Calculated properties

According to r²SCAN, Rb<sub>2</sub>Cd<sub>3</sub>O<sub>4</sub> [C2/c] has an E_above_hull of 4 meV/atom, an atomisation energy per atom of 3.04 eV atom⁻¹ and a ρ of 5.61 g/cm³.